Crystal	Symmetry	Method	Remark	net magnetization [μ_B/atom]
K2SnBi	Pbcm	r2SCAN+rVV10	-	0.0
TiTe4	P4/mcc	r2SCAN	-	0.0
Al2AuBaGe	I4mm	r2SCAN	-	0.0
calcite-type BO3Sc	R-3c	r2SCAN	-	0.0
Ho3O6Sc	Ia-3	HSE06	4f moments left out	0.0
Pt2Si2Th	P4/nmm	r2SCAN	-	0.0
Al7CuNa2	P4mm	r2SCAN+rVV10	-	0.0
ordered GeTe0.75S0.25	R3m	r2SCAN+rVV10	-	0.0
CaMgGeO4	Pnma	HSE06	-	0.0
Al3Ca2Ge	Cm	r2SCAN	-	0.0
As4Ba3Cu4	Immm	r2SCAN	-	0.0
AgTa2Te4	C2/m	r2SCAN+rVV10	-	0.0
Pt3Te8	R-3	r2SCAN	-	0.0
Al2BLaRu2	P4/mmm	r2SCAN	-	0.0
Fe6Sn23	Fm-3m	r2SCAN	-	0.0
PbMg26Se27	Fm-3m	B3LYP	-	0.0
Co7Ge8Te8W	P1	r2SCAN	the magnetic order is undecided	0.0
Bi8Ga15OsP8	C2	r2SCAN+rVV10	-	0.0
BeHgSe2	P-4m2	r2SCAN+rVV10	-	0.0
FeSi2	Fm-3m	r2SCAN	-	0.0
Cu2Al2Se3S	C2	HSEsol	-	0.0
SmAuSb2	P4/nmm	r2SCAN+rVV10	4f moments left out	0.0
Ba16Mo8O48Sc7Zr	I4/mmm	r2SCAN+U	the magnetic order is undecided	0.0
Cr3B2	P4/mbm	PBEsol	-	0.0
Cu4Sn7S16	R-3m	r2SCAN+rVV10	-	0.0
AlGeMo6	P-4m2	r2SCAN	-	0.0
PtS	P42/m	r2SCAN+rVV10	-	0.0
C8CaF8N8S8Sn7	Cm	r2SCAN+rVV10	-	0.0
LuO2H	R-3m	HSE06	-	0.0
hexagonal GeSb2Te4	R-3m	r2SCAN+U+rVV10	-	0.0
Hf4N4Ta	I4/m	PBEsol	-	0.0
Ag12In11RuSe36Zn12	Cm	r2SCAN+rVV10	-	0.0